Compound & Space group & Case & Functional & Remark & Result \\
\hline
monoclinic ZrO2 & P21/c & interstitial O next to interstitial O, charge -2 & r2SCAN meta-GGA & - & Bader charge of O (mean over 2 atoms 0.7 Å from the defect's centre) -0.69 e; Bader charge of O (mean over 2 atoms 2.3 Å from the defect's centre) -1.28 e; Bader charge of Zr (mean over 3 atoms 2.3 Å from the defect's centre) 2.64 e; Bader charge of O (mean over 2 atoms 2.6 Å from the defect's centre) -1.29 e; Bader charge of O (one atom 2.8 Å from the defect's centre) -1.30 e; Bader charge of Zr (one atom 2.9 Å from the defect's centre) 2.64 e \\
B1 magnesium oxide & - & germanium on the magnesium site, charge 0 & r2SCAN meta-GGA & - & Bader charge of O (mean over 6 atoms 2.2 Å from the defect's centre) -1.60 e; Bader charge of Mg (mean over 9 atoms 3.0 Å from the defect's centre) 1.68 e; Bader charge of Mg (mean over 3 atoms 4.2 Å from the defect's centre) 1.67 e; Bader charge of Mg (mean over 3 atoms 4.3 Å from the defect's centre) 1.67 e \\
fluorinated monoclinic HfO2(-111), with 18.3 F per nm² & - & O atom (bonded to H and C, and to Hf of the surface; donating an H bond to F) of intact adsorbed EtOH, coverage 0.76 per nm² & r2SCAN on r2SCAN+rVV10 geometries & the surface is metastable, as it has a lower form; a bond of the surface opens & Bader charge of O (ground state) -1.24 e; Bader charge of O (with the core hole, counting its charge) -0.77 e; adsorbate's gain of Bader electrons with the core hole (which overstates the charge transfer) 0.18 \\
metal–insulator–metal stack of o-Hf$_{0.5}$Zr$_{0.5}$O$_{2}$ and two W(001) contacts, enriched in oxygen by 6.0 atoms per nm² & - & O atom (bonded to 1 Al at 1.80 Å, 1 W at 2.01 Å and 1 Zr at 2.20 Å; bonded to the added Al; 1.9 Å into the orthorhombic Hf0.5Zr0.5O2 from the electrode's outer plane that the polarization points towards) at Al on Zr's site (3.1 Å into the orthorhombic Hf0.5Zr0.5O2 from the electrode's outer plane that the polarization points towards) in a stack & r2SCAN meta-GGA & one small model of the interface; the stack has a lower, rebuilt form & Bader charge of O (ground state) -1.42 e; gain of electrons on the atom with a core hole (in the bands within about 1 eV of the Fermi level) -0.03 \\
HZO & Pc, No. 7 & silicon on the hafnium site complexed with silicon on the hafnium site, polar orthorhombic phase, Hf and Zr in alternate (001) planes, charge 0, atom: O with 1 Si at 1.71 Å and 2 Zr at 2.07 to 2.23 Å, 1.7 Å from the defect & r2SCAN meta-GGA & - & Bader charge of O (ground state) -1.43 e; change in the Bader charge of O (from the perfect crystal) -0.09 e \\
bixbyite indium oxide & - & interstitial hydrogen atom complexed with zinc on the indium site, charge 0, on the In site with 6 O at 2.13 to 2.23 Å & r2SCAN meta-GGA & - & Bader charge of O (one atom 1.5 Å from the defect's centre) -1.35 e; Bader charge of O (one atom 1.6 Å from the defect's centre) -1.31 e; Bader charge of O (mean over 3 atoms 2.6 Å from the defect's centre) -1.28 e; Bader charge of O (one atom 2.8 Å from the defect's centre) -1.29 e; Bader charge of In (mean over 4 atoms 3.3 Å from the defect's centre) 1.94 e; Bader charge of In (one atom 3.4 Å from the defect's centre) 1.93 e \\
amorphous Al$_{2}$O$_{3}$ bearing 7.2 OH groups per square nanometer & - & surface O atom (bonded to Cl of the adsorbate; accepting an H bond from O; 0.3 Å below the adsorbate-free surface's top heavy atom) beside reacted ClF3 (split into ClFO (with O from the slab, with no bond to the surface) and 2 × F (on Al)), coverage 0.90 per nm² & r2SCAN on r2SCAN+rVV10 geometries & one small patch, and a learned potential made the glass; the surface is metastable, as it has a lower form; other products may be lower & Bader charge of O (ground state) -0.83 e \\
one oxygen atom introduced into the amorphous TaC structure & - & in one cell, at the highest saddle of the easiest endless path, with nearby atoms Ta 1.89, Ta 2.03, C 2.30 Å away & r2SCAN meta-GGA & a learned potential made the glass & Bader charge of O -1.18 e; rough partial volume of O 13.0 Å³; largest displacement of a host atom (one of C) 1.65 Å \\